DFT results

amorphous GeSe, reaction Ge-Ge + H2S → Ge-SH + H-Ge of one molecule with one Ge-Ge bond, at one 2.5 Å bond picked for a low product and as typical, with the attacked Ge bonded to 3 Se and 1 Ge, and the leaving Ge to 4 Ge at angles of 82°, 107° and 112° to the bond, at the transition state by r²SCAN+rVV10 (remark: a learned potential made the glass) => Bader charge on Ge at the site of attack 1.00 e, Bader charge on the leaving Ge atom 0.00 e, Bader charge on the S atom of the molecule -0.15 e, Bader effective charge of the H atom that undergoes transfer 0.08 e
GeO₂ (amorphous), reaction Ge-O + CH3OH → Ge-OCH3 + H-O of one molecule with one Ge-O bond, in the product structure for one 1.77 Å bond of the attacked GeO4 unit, selected for low transition-state energy, the leaving O bridging 2 Ge at an angle of 124° by r²SCAN+rVV10 (remark: a learned potential made the glass) => Bader charge on Ge at the site of attack 2.49 e, Bader charge on the leaving O atom -1.25 e, Bader charge on the O atom of the molecule -1.18 e, Bader effective charge of the H atom that undergoes transfer 0.66 e